orthorhombic PbSn [Pmma, orthorhombic], (110) face, 11.8 Å film
functional: PBEsol
mean distance to the closest neighbouring atom: 3.073 Å
distance between the top and bottom atomic planes of the slab: 8.665 Å
shortest interatomic distance d_min: 3.013 Å

trigonal Ti₃CN₂ [P-3m1, trigonal], (10-10) face, 5.2 Å film
functional: PBE
mean distance to the closest neighbouring atom: 1.935 Å
distance between the top and bottom atomic planes of the slab: 4.011 Å
shortest interatomic distance d_min: 1.902 Å

cubic tantalum carbide [F-43m, cubic], (110) face, 10.2 Å film
functional: r²SCAN
mean distance to the closest neighbouring atom: 2.043 Å
distance between the top and bottom atomic planes of the slab: 8.590 Å
shortest interatomic distance d_min: 2.007 Å

CsK3Cl4 [R-3m], (11-20) surface, 6.9 Å film
functional: PBE
mean distance to the closest neighbouring atom: 3.171 Å
distance between the top and bottom atomic planes of the slab: 5.023 Å
shortest interatomic distance d_min: 3.097 Å

rhombohedral CoFe [R-3m, rhombohedral], (11-20) face, 7.6 Å film
functional: PBE
mean distance to the closest neighbouring atom: 2.425 Å
distance between the top and bottom atomic planes of the slab: 6.348 Å
shortest interatomic distance d_min: 2.369 Å

B2 CoTi [Pm-3m, cubic], (110) face, 4.2 Å film
functional: PBE
mean distance to the closest neighbouring atom: 2.382 Å
distance between the top and bottom atomic planes of the slab: 2.133 Å
shortest interatomic distance d_min: 2.382 Å

monoclinic BeCd₄Se₂Te₃ [Cm, monoclinic], (010) face, 8.6 Å film
functional: r²SCAN
mean distance to the closest neighbouring atom: 2.534 Å
distance between the top and bottom atomic planes of the slab: 7.545 Å
shortest interatomic distance d_min: 2.138 Å

zinc-blende cadmium sulfide [F-43m, cubic], (110) face, 14.4 Å film
functional: PBEsol
mean distance to the closest neighbouring atom: 2.488 Å
distance between the top and bottom atomic planes of the slab: 12.67 Å
shortest interatomic distance d_min: 2.445 Å

cubic titanium carbide, (001) face, 12.9 Å film
functional: PBEsol
mean distance to the closest neighbouring atom: 2.107 Å
distance between the top and bottom atomic planes of the slab: 10.78 Å
shortest interatomic distance d_min: 2.058 Å

orthorhombic PtNiAl₂ [Pmn2₁, orthorhombic], (100) face, 8.2 Å film
functional: PBEsol
mean distance to the closest neighbouring atom: 2.465 Å
distance between the top and bottom atomic planes of the slab: 6.183 Å
shortest interatomic distance d_min: 2.421 Å

monoclinic nickel metavanadate [C2/m, monoclinic], freestanding sheet, 2 layers
functional: rev-vdW-DF2
mean distance to the closest neighbouring atom: 1.729 Å
vertical height h between the lowest and highest atoms: 13.27 Å
mean interlayer distance: 7.188 Å

tetragonal Sr₂CuO₄ [I4/mmm, tetragonal], (001) face, 6.2 Å film
functional: PBE
mean distance to the closest neighbouring atom: 2.138 Å
distance between the top and bottom atomic planes of the slab: 3.905 Å
shortest interatomic distance d_min: 1.952 Å

rhombohedral aluminum [R-3m, rhombohedral], (10-11) face, 5.8 Å film
functional: r²SCAN
mean distance to the closest neighbouring atom: 2.576 Å
distance between the top and bottom atomic planes of the slab: 4.661 Å
shortest interatomic distance d_min: 2.543 Å

orthorhombic palladium monosilicide, (001) face, 9.3 Å film
functional: PBE
mean distance to the closest neighbouring atom: 2.440 Å
distance between the top and bottom atomic planes of the slab: 8.160 Å
shortest interatomic distance d_min: 2.415 Å

hexagonal MoRu [P-6m2, hexagonal], (11-20) face, 6.9 Å film
functional: PBEsol
mean distance to the closest neighbouring atom: 2.582 Å
distance between the top and bottom atomic planes of the slab: 5.286 Å
shortest interatomic distance d_min: 2.555 Å

tetragonal Hf₄CP₄ [I4/mmm, tetragonal], (100) face, 9.1 Å film
functional: PBEsol
mean distance to the closest neighbouring atom: 2.387 Å
distance between the top and bottom atomic planes of the slab: 7.633 Å
shortest interatomic distance d_min: 2.039 Å

Co2ZrSi2 [I4/mmm], (100) surface, 3.7 Å film
functional: PBEsol
mean distance to the closest neighbouring atom: 2.309 Å
distance between the top and bottom atomic planes of the slab: 2.456 Å
shortest interatomic distance d_min: 2.213 Å

SC16 aluminum arsenide, (001) face, 10.4 Å film
functional: r²SCAN
mean distance to the closest neighbouring atom: 2.399 Å
distance between the top and bottom atomic planes of the slab: 8.976 Å
shortest interatomic distance d_min: 2.374 Å

rhombohedral zinc tin nitride [R3m, rhombohedral], (11-20) face, 6.8 Å film
functional: PBE
mean distance to the closest neighbouring atom: 1.994 Å
distance between the top and bottom atomic planes of the slab: 5.299 Å
shortest interatomic distance d_min: 1.938 Å

orthorhombic vanadium monosulfide [Pnma, orthorhombic], (001) face, 5.7 Å film
functional: PBEsol
mean distance to the closest neighbouring atom: 2.291 Å
distance between the top and bottom atomic planes of the slab: 4.733 Å
shortest interatomic distance d_min: 2.258 Å

monoclinic Sn₂Ge₄Se₃Te₃ [Cm, monoclinic], (010) face, 18.8 Å film
functional: PBEsol
mean distance to the closest neighbouring atom: 2.705 Å
distance between the top and bottom atomic planes of the slab: 16.72 Å
shortest interatomic distance d_min: 2.504 Å

γ-gallium selenide, freestanding sheet, 1 layer
functional: PBE+D3(BJ)
mean distance to the closest neighbouring atom: 2.469 Å
vertical height h between the lowest and highest atoms: 4.835 Å
unit-cell parameter a: 3.776 Å

LiPdGa2 [Fm-3m], (110) surface, 4.4 Å film
functional: PBE
mean distance to the closest neighbouring atom: 2.673 Å
distance between the top and bottom atomic planes of the slab: 3.364 Å
shortest interatomic distance d_min: 2.623 Å

trigonal Ru₂Ni [P-3m1, trigonal], (11-20) face, 3.9 Å film
functional: PBEsol
mean distance to the closest neighbouring atom: 2.419 Å
distance between the top and bottom atomic planes of the slab: 2.405 Å
shortest interatomic distance d_min: 2.296 Å